Simulation summary

| compound | space group | system | method | remark | Seebeck coefficient S at T = 900 K and doping concentration 1e+18 cm⁻³ [μV/K] | Seebeck coefficient S at T = 900 K and doping concentration 1e+19 cm⁻³ [μV/K] | Seebeck coefficient S at T = 900 K and doping concentration 1e+20 cm⁻³ [μV/K] | Seebeck coefficient S at T = 900 K and doping concentration 1e+21 cm⁻³ [μV/K] |
|---|---|---|---|---|---|---|---|---|
| Ag2SeF6 | C2/m | holes | r2SCAN with spin–orbit coupling | - | 727 | 529 | 332 | 148 |
| Ba2S4Zr | No. 139 | holes | r2SCAN with spin–orbit coupling | The undoped crystal's own electrons and holes change the coefficient by 10 μV/K or more up to 10¹⁹ per cm³ at 900 K, and the second set's often at heavier doping and lower temperature too. Those values, of which some even have their sign reversed, hang on the gap, and on giving electrons and holes the same relaxation time. r2SCAN usually makes a gap too narrow. HSE06 gives these bands a gap of 1.35 eV | -123 | 535 | 383 | 198 |